Simulation summary

Q: What does MACE-MPA-0 (machine-learned potential) give for Cu₄Hf₂Te₅S (space group Cm)?
A: The polycrystalline shear modulus in the Voigt-Reuss-Hill approximation is 20.04 GPa, the isotropic Young's modulus in the Voigt–Reuss–Hill (VRH) scheme is 50.02 GPa, the Poisson's ratio (Voigt–Reuss–Hill average) is 0.248, the isotropic aggregate VP is 2.882 km s⁻¹, the vt (polycrystal) is 1.668 km s⁻¹ and the θD^el is 189.5 K.

Q: What does DFT-r2SCAN give for AgCu2PbSe4 (space group I-42m)?
A: The formation enthalpy is -0.24 eV/atom.

Task: estimate the DFT-PBEsol result for Fe₁₄CoIn (space group Cmmm).
Answer: density 8.618 g/cm^3, average nearest-neighbor distance 2.423 Å, a-axis lattice constant 5.711 Å, cell length b 8.055 Å, unit-cell parameter c 8.004 Å and average In-site bond length (14 nearest neighbors) 2.656 Å

Task: estimate the DFT (LDA) result for CaAl₂S₄ (space group I422) (+1.6% uniaxial strain along [100]) (remark: doubtful).
Answer: mh* (harmonic average over directions) 1.104 mₑ

Q: What does DFT-r2SCAN give for MoRu₈ (space group I4/mmm) (remark: doubtful)?
A: The density is 12.06 g/cm^3.

Task: estimate the BEEF-vdW result for Eu₂BiSb₂ (space group Immm) (remark: doubtful: it includes the strain energy of another functional's geometry).
Answer: formation enthalpy -0.74 eV/atom

Task: estimate the DFT-HSE06 result for Zr₄Ru₈SnGe₃ (space group Pm-3m) (on the lattice of Ti4Ru8SnGe3).
Answer: computed Eg 0.69 eV

Q: What does DFT-r2SCAN give for MoSn₃S₆Se₂ (space group C2/m)?
A: The formation enthalpy is -0.43 eV/atom.

Task: estimate the r2SCAN-L result for MgCdTe₂ (space group P-3m1).
Answer: average volume per atom 27.3 Å³ per atom

Q: What does DFT-PBEsol give for InSnBi (space group P-43m) (on the lattice of AuSnBi)?
A: The computed Eg is 0.00 eV.

Task: estimate the DFT-PBEsol result for Mn₄Pt₅Ni (space group P4/mmm) (at 1.5 GPa) (remark: doubtful).
Answer: near-Fermi-level density of states (DOS, window half-width ≈ 0.2 eV) 0.910 states/eV per atom, spin polarization near EF 23.17 % and largest atomic spin magnetic moment 3.649 Bohr magnetons

Q: What does rev-vdW-DF2 give for GeSn₂Zn₃O₆ (space group P4mm) (at 1 GPa)?
A: The mh* (harmonic average over directions) is 0.875 mₑ.